r2SCAN meta-GGA gives the Zn₂Cu₄Y₃ (010) surface (C2/m) (8.5 Å thick film) an electron work function of 3.55 eV. r2SCAN+SOC gives the Ag₃Au₂ (010) surface (Fdd2) (10.5 Å thick film) (remark: doubtful: a label or description may not fit the structure that was computed) an electron work function of 4.31 eV. HSE06 hybrid DFT gives a (100)-oriented slab of Al₅Pd₂Zr (~10 Å thick, indexed on the ordered crystal's axes, outermost Al replaced by Ga) an electron work function of 4.49 eV. r2SCAN meta-GGA gives the Fe₄NbHf₅ (101) surface (P4/mmm) (9.2 Å thick film) (remark: doubtful) an electron work function of 3.98 eV. DFT (PBEsol) gives the AgPS (100) surface (Pnma) (17.7 Å thick film) an electron work function of 4.58 eV. r2SCAN+SOC gives the Ga₂InRhSc₄ (10-10) surface (R-3m) (6.8 Å thick film) an electron work function of 3.57 eV. r2SCAN meta-GGA gives the Ag₃Au₂Pd₂ (110) surface (C2/m) (7.3 Å thick film) an electron work function of 4.84 eV. HSE06 hybrid DFT predicts that the Ni₄IrSc₅ (101) surface (P4/mmm) (9.2 Å thick film) has an electron work function of 3.60 eV. HSE06 hybrid DFT gives the InAg₂ (100) surface (Pnma) (11.9 Å thick film) an electron work function of 4.24 eV. HSE06 hybrid DFT gives the (110) surface of MgTaNi2 (P4/mmm) (6.5 Å film) an electron work function of 4.12 eV. r2SCAN meta-GGA predicts that the NiIrY₂ (010) surface (Amm2) (3.9 Å thick film) has an electron work function of 2.87 eV. r2SCAN+D3(BJ) gives the VNbB (001) surface (I4/mmm) (6.5 Å thick film) an electron work function of 3.50 eV. SG4 gives the (100) surface of Hf4TiC5 (I4/m) (7.2 Å film) an electron work function of 3.47 eV. DFT-LDA gives the NbTa₇ (100) surface (I4/mmm) (11.6 Å thick film) an electron work function of 4.50 eV. r2SCAN+SOC predicts that the Sn₄Pt₃ (001) surface (C2/m) (16.2 Å thick film) has an electron work function of 4.55 eV. r2SCAN meta-GGA gives a (10-10) film of Nb4V2C3 (about 9 Å thick ({11-20} on the underlying hexagonal axes)) an electron work function of 3.38 eV. r2SCAN meta-GGA predicts that the SnNb₈ (110) surface (I4/mmm) (13.9 Å thick film) has an electron work function of 4.54 eV. r2SCAN meta-GGA gives the AlNiPdHf (10-10) surface (P-3m1) (10.8 Å thick film) an electron work function of 3.86 eV. r2SCAN meta-GGA gives a (100) film of EuTiO3Cl (about 9 Å thick, with Se for the outermost O) an electron work function of 6.44 eV. r2SCAN+rVV10 predicts that the (001) surface of MgHf2S4 (C2/m) (5.5 Å film) has an electron work function of 5.37 eV. v2-sregTM predicts that the Hf₆Sb₂As (10-10) surface (P-62m) (19.4 Å thick film) has an electron work function of 4.09 eV. MS-PBEl predicts that the (001) surface of V (Pm-3n) (4.1 Å film) has an electron work function of 4.21 eV. Experimentally, V (bcc, Im-3m) has a work function of 4.3 eV (photoelectric emission). HSE06 hybrid DFT predicts that the ZnZr₂Y (110) surface (P4mm) (4.6 Å thick film) has an electron work function of 3.55 eV. WC predicts that the Pd₄LaGe₂ (001) surface (P4₂/mnm) (7.9 Å thick film) has an electron work function of 3.78 eV. r2SCAN+rVV10 gives the (001) surface of In4GeS3 (Pmmn) (8.5 Å film) an electron work function of 4.52 eV. DFT (PBEsol) predicts that the (100) surface of CaZnP (C2/m) (9.6 Å film) has an electron work function of 3.21 eV. optPBE-vdW predicts that the Ta₃Ge₂ (100) surface (P4/mbm) (13.6 Å thick film) has an electron work function of 4.57 eV. DFT (PBEsol) predicts that the Ti₃N (10-10) surface (R-3c) (5.9 Å thick film) has an electron work function of 3.30 eV. HSE06 hybrid DFT predicts that the Pd₅Te (110) surface (C2/m) (9.2 Å thick film) has an electron work function of 4.94 eV. r2SCAN meta-GGA gives the CuPt₂Hf (100) surface (I4/mmm) (7.9 Å thick film) an electron work function of 4.67 eV. WC gives a (100)-oriented slab of SnZr₂ (thickness ≈ 8 Å, Ge substituted for the outermost Sn) an electron work function of 3.25 eV. r2SCAN meta-GGA predicts that the Fe₂WV (110) surface (P4/mmm) (3.9 Å thick film) (remark: doubtful) has an electron work function of 4.31 eV.